Calculated properties

Q: What does DFT (r2SCAN) give for HfWO4 (P2/c, #13)?
A: The D_calc is 9.94 g/cc, the energy relative to the most stable decomposition products is 209 meV per atom and the atomisation energy per atom is 7.02 eV per atom.

Task: estimate the r²SCAN+rVV10 result for SrAgP (P63/mmc).
Answer: D_calc 5.46 g/cc, energy relative to the most stable decomposition products -53 meV per atom and atomisation energy per atom 3.78 eV per atom

Q: What does DFT (r2SCAN) give for NaScHfO4 (Pmc21, #26)?
A: The D_calc is 6.11 g/cc, the energy relative to the most stable decomposition products is 10 meV per atom and the atomisation energy per atom is 6.66 eV per atom.

Q: What does r²SCAN+rVV10 give for AlSb2S4Br (C2/m, #12)?
A: The D_calc is 4.31 g/cc, the energy relative to the most stable decomposition products is 28 meV per atom and the atomisation energy per atom is 3.56 eV per atom.